1. Ba2SrRuSe6 (space group I4/m): MACE-MPA-0 (machine-learned potential) bulk modulus K 48 GPa
2. Rh4Ir (space group I4/m, No. 87): r2SCAN bulk modulus K 302 GPa
3. MnPt4Fe5 (space group P4/mmm, No. 123): r2SCAN bulk modulus K 188 GPa
4. Hf2SnSrO6 (space group P4/mmm, No. 123): SevenNet-0 (machine-learned potential) bulk modulus K 171 GPa
5. ScHOSe (space group P2_1/m, No. 11): PBEsol bulk modulus K 78 GPa
6. Bi4Zr4Cd3Mg (space group Amm2, No. 38): PET-OMat-S (machine-learned potential) bulk modulus K 55 GPa
7. NiPd2Pt2Co3 (space group P-4m2, No. 115): EAM (force field) bulk modulus K 218 GPa
8. Al2GeSe (space group I-42d, No. 122), pressure: 4 GPa: PET-OMAD-S (machine-learned potential) bulk modulus K 75 GPa
9. VKN2 (space group Fd-3m, No. 227): PBEsol bulk modulus K 110 GPa
10. WCu2Zn (space group P4/mmm): HSE12 bulk modulus K 168 GPa
11. Cu3Cr4LuO12 (space group Im-3, No. 204): SevenNet-0 (machine-learned potential) bulk modulus K 204 GPa
12. Cu6CaGe2 (space group P4/mmm, No. 123): PET-OMAD-S (machine-learned potential) bulk modulus K 98 GPa
13. Fe2MnRh6Ti3 (space group C2/m, No. 12): PET-OMat-S (machine-learned potential) (remark: not the ground state) bulk modulus K 162 GPa
14. CdSrK2Sb2 (space group P-4m2, No. 115): PBEsol bulk modulus K 21 GPa
15. Hf2Ir2Co2InZn (space group P-4m2): PET-OMat-S (machine-learned potential) bulk modulus K 163 GPa
16. Mn2V6Zr (space group C2/m, No. 12): PBEsol bulk modulus K 195 GPa